DFT results

r²SCAN predicts that orthorhombic Eu$_3$GaO(031) surface (space group Imma, #74) has a surface energy per unit area of 0.84 J m⁻².
r²SCAN gives orthorhombic Zr$_3$Ru$_2$OsB$_3$(201) surface (space group Pmma, #51) a surface energy per unit area of 2.90 J m⁻².
r2SCAN+rVV10 predicts that tetragonal ThGeS$_4$(112) surface (space group I4$_1$/a, #88) has a surface energy per unit area of 0.54 J m⁻².
r²SCAN gives cubic Lu$_2$Mn$_2$O$_7$(110) surface (space group Fd$\bar{3}$m, #227) (remark: may be polar) a surface energy per unit area of 1.68 J m⁻².
r²SCAN gives monoclinic Mn$_5$Si(11$\bar{2}$) surface (space group C2/m, #12) a surface energy per unit area of 1.61 J m⁻².
r²SCAN gives the (100) surface of Hf2TiGe2 (space group P4/mbm) a surface energy per unit area of 1.91 J m⁻².
r²SCAN gives tetragonal SrMnGe(001) surface (space group P4/nmm, #129) a surface energy per unit area of 0.37 J m⁻².
r²SCAN predicts that the (100) surface of La5NSe4 (space group I4/m) has a surface energy per unit area of 0.63 J m⁻².
r²SCAN predicts that tetragonal Pt$_{27}$Cu$_5$(102) surface (space group P4/mmm, #123) has a surface energy per unit area of 1.70 J m⁻².
r²SCAN gives the (010) surface of Pd5Pb3 (space group C2/c) a surface energy per unit area of 0.89 J m⁻².
r²SCAN predicts that the (001) surface of Tl2Mg10Cd4InAlSe16 (space group Pm) (remark: may be polar) has a surface energy per unit area of 0.90 J m⁻².
r2SCAN+rVV10 predicts that the (131) surface of orthorhombic beryllium fluoride (BeF$_2$) (space group Cmcm, #63) has a surface energy per unit area of 0.34 J m⁻².